First-principles data

Calculations on the reaction Co(C5H5)* + H2 → CoH* + CpH on amorphous Al2O3 with 7.2 OH per nm², carrying the product of O-H* + CoCp2 → O-Co(C5H5)* + CpH (1.11 nm² cell) with r2SCAN+rVV10 (remark: not checked against measurements; a spin crossing wasn't calculated; its electronic state is in doubt; one patch of a glass that a learned potential made; the precursor's own reaction is doubtful; the reference surface isn't in its lowest form; the reference surface relaxed to a lower form; the slab has a lower form; the surface rearranged as it relaxed) yield an apparent barrier (transition state vs. separated reactants) of 0.62 eV.

Calculations on the reaction Hf(NMe2)4 → C8H23HfN4* + H* (by C-H scission; Hf(NMe2)4 = tetrakis(dimethylamido)hafnium) at a full inhibitor layer of aniline (bound by aniline → C6H6N* + ½ H2; 3.9 per nm²) on Cu(100) (clean surface) (1.01 nm² surface unit cell) with r2SCAN+rVV10 (remark: not checked against measurements) yield an apparent barrier (transition state vs. separated reactants) of 1.04 eV, a transition-state energy relative to the adsorbed state of 1.83 eV and an adsorbed-product state energy with respect to the isolated reactants of 0.21 eV.

With rev-vdW-DF2//r2SCAN+rVV10, we obtain for the reaction Hf(MeCp)2Me2 → C14H19Hf* + H* (by C-H scission; Hf(MeCp)2Me2 = dimethylbis(methylcyclopentadienyl)hafnium) at a full inhibitor layer of aniline (bound by aniline → C6H6N* + ½ H2; 2.7 per nm²) on W(110) (clean surface) (1.48 nm² surface unit cell) (remark: not checked against measurements) an apparent barrier (transition state vs. separated reactants) of 0.71 eV, a transition-state energy relative to the adsorbed state of 1.46 eV, an increase in TS energy caused by the inhibitor, relative to the uninhibited surface, each at its best site of 2.78 eV and an adsorbed-product state energy with respect to the isolated reactants of -0.07 eV.

With r2SCAN+rVV10, we obtain for the reaction Mo(MeCp)(CO)2(NO) → Mo(MeCp)(CO)(NO)* + CO (Mo(MeCp)(CO)2(NO) = dicarbonyl(methylcyclopentadienyl)(nitrosyl)molybdenum) at a full inhibitor layer of (dimethylamino)trimethylsilane (bound by SiMe3(NMe2) + H* → SiC3H9* + C2H7N; 2.8 per nm²), less one molecule per cell, on amorphous SiO2 with 4.1 OH per 100 Å² of surface (1.45 nm² surface unit cell) (remark: not checked against measurements; an unconfirmed saddle; one patch of a glass that a learned potential made; the slab has a lower form) an apparent barrier (transition state vs. separated reactants) of 1.06 eV, a transition-state energy relative to the adsorbed state of 1.78 eV and an increase in TS energy caused by the inhibitor, relative to the uninhibited surface, each at its best site of 0.26 eV.

With optB88-vdW//r2SCAN+rVV10, we obtain for the reaction Co(CO)3(NO) → O* + C3CoNO3* on clean TiN (100) facet (1.16 nm² surface unit cell) (remark: r2SCAN+rVV10 missed its lab check on barriers; its electronic state is in doubt; other bonds change too) an apparent barrier (transition state vs. separated reactants) of -1.65 eV.

Calculations on the reaction Ru(tmm)(CO)3 → Ru(tmm)(CO)2* + CO (Ru(tmm)(CO)3 = tricarbonyl(trimethylenemethane)ruthenium) at a full inhibitor layer of butanethiol (bound by BuSH → C4H9S* + H*; 0.8 per nm²) on bare amorphous HfO2 substrate (1.19 nm² surface unit cell) with optB88-vdW//r2SCAN+rVV10 (remark: not checked against measurements; from a constrained structure, not a true saddle; one patch of a glass that a learned potential made) yield an apparent barrier (transition state vs. separated reactants) of 0.81 eV, a transition-state energy relative to the adsorbed state of 2.03 eV and an increase in TS energy caused by the inhibitor, relative to the uninhibited surface, each at its best site of 0.68 eV.

Calculations on the reaction Mo(CO)6 → Mo(CO)5* + CO* at a full inhibitor layer of octylphosphonic acid (bound by OctPO3H2 → PC8H18O3* + ½ H2; 5.9 per nm²) on bare Mo(110) (1.54 nm² cell) with rev-vdW-DF2//r2SCAN+rVV10 (remark: not checked against measurements; from a constrained structure, not a true saddle; the inhibitors move aside, over an unknown barrier) yield an apparent barrier (transition state vs. separated reactants) of 13.84 eV, a transition-state energy relative to the adsorbed state of 14.14 eV and an increase in TS energy caused by the inhibitor, relative to the uninhibited surface, each at its best site of 18.46 eV.

Calculations on the reaction Ru(EtCp)2 → C14H17Ru* + H* (by C-H scission; Ru(EtCp)2 = bis(ethylcyclopentadienyl)ruthenium) at a full inhibitor layer of octylphosphonic acid (bound by OctPO3H2 → PC8H18O3* + ½ H2; 5.7 per nm²) on Ru(0001) (clean surface) (1.57 nm² surface unit cell) with rev-vdW-DF2//r2SCAN+rVV10 (remark: not checked against measurements; a structure isn't fully relaxed; a surface atom is drawn up, over an unknown barrier; from a constrained structure, not a true saddle) yield an apparent barrier (transition state vs. separated reactants) of 12.34 eV, a transition-state energy relative to the adsorbed state of 12.80 eV and an increase in TS energy caused by the inhibitor, relative to the uninhibited surface, each at its best site of 14.17 eV.

Calculations on the reaction O-H* + Hf(NMe2)4 → O-Hf(NMe2)3* + HNMe2 (Hf(NMe2)4 = tetrakis(dimethylamido)hafnium) at a full inhibitor layer of butylphosphonic acid (bound by BuPO3H2 → PC4H10O3* + H*; 2.8 per nm²), less one molecule per cell, on OH-covered wurtzite CoO(0001) (5.7 bridging OH/nm²) as a model for the native oxide on Co (1.40 nm² surface unit cell) with rev-vdW-DF2//r2SCAN+rVV10 (remark: not checked against measurements; from a constrained structure, not a true saddle; the true top may be higher; this method nearly closes the oxide's gap) yield an apparent barrier (transition state vs. separated reactants) of -0.81 eV.

Calculations on the reaction Ru(dmbd)(CO)3 → Ru(dmbd)(CO)2* + CO* (Ru(dmbd)(CO)3 = tricarbonyl(2,3-dimethylbutadiene)ruthenium) on bare cubic TaN(100), distorted (1.54 nm² cell) with rev-vdW-DF2//r2SCAN+rVV10 (remark: r2SCAN+rVV10 missed its lab check on barriers; a lower path may exist; a structure isn't fully relaxed; an unconfirmed saddle; its electronic state is in doubt; the ideal slab's distortion is peculiar to this cell) yield an apparent barrier (transition state vs. separated reactants) of -1.95 eV.

Calculations on the reaction Ru(tmm)(CO)3 → Ru(tmm)(CO)2* + CO (Ru(tmm)(CO)3 = tricarbonyl(trimethylenemethane)ruthenium) at a full inhibitor layer of 1,2-ethanedithiol (bound by ethanedithiol + NH2* → C2H5S2* + NH3; 3.4 per nm²) on a-Si3N4 with an areal density of 4.3 per nm² for NH2 and 4.3 per nm² for NH (1.16 nm² surface unit cell) with rev-vdW-DF2//r2SCAN+rVV10 (remark: not checked against measurements; its edge-sharing tetrahedra may be unusually reactive; one patch of a glass that a learned potential made; the reference layer relaxed to a lower form; the slab has a lower form) yield an apparent barrier (transition state vs. separated reactants) of 1.99 eV, an increase in TS energy caused by the inhibitor, relative to the uninhibited surface, each at its best site of 1.00 eV, an adsorbed-product state energy with respect to the isolated reactants of 1.92 eV and a reaction energy between isolated reactants and isolated products of 1.81 eV.